{"compound": "VFeF6", "space_group": "R-3", "method": "HSE06", "largest spin moment on one atom [μB]": 4.279}
{"compound": "In3Ga2Al2Sb7", "space_group": "R3m", "method": "PET-OMat-S+D3(BJ) (machine-learned potential)", "bulk modulus [GPa]": 44}
{"compound": "Zn2SSe", "space_group": "Pmc21", "method": "Stillinger-Weber (force field)", "volume [Å³ per atom]": 21.5}
{"compound": "CsRbK2Se2", "space_group": "P4mm", "method": "r2SCAN", "remark": "without LO-TO splitting", "highest zone-center phonon [cm⁻¹]": 150}